| compound | space group | case | functional | remark | isotropic ¹⁴N hfcc [MHz] | axial part b of the ¹⁴N hyperfine interaction (A∥ = a_iso + 2b) [MHz] |
|---|---|---|---|---|---|---|
| beta-Si3N4 | P63/m, No. 176 | substitutional Zn impurity at the Si site, charge -1, spin 1/2, about Cs symmetry, nucleus: N with 3 Si at 1.72 to 1.74 Å, 2.77 Å from the atom with the most spin, mean of 2 alike | r²SCAN on HSE06 geometries | in a test radical the isotropic part was over 25% off the all-electron value | 1.19 | 1.31 |